Simulation summary

When a Zn atom (bonded to 4 O; 3.55 Å from the defect) at an O vacancy holding one H (charge -1; as H on metal; the missing O was bonded to 2 Ga and 1 Zn; nearest metals In at 2.0 Å, In at 2.1 Å, In at 2.4 Å, Ga at 2.8 Å and Ga at 3.5 Å) in glassy InGaZnO4 is calculated with HSE06 on r²SCAN geometries (remark: such values missed their lab check; a learned potential made the glass; it may ionize in a larger cell; metals trap two of the electrons, and in HSE06 such forms are almost never as stable as charge +1), the quadrupole coupling C_Q of ⁶⁷Zn is 25.2 MHz.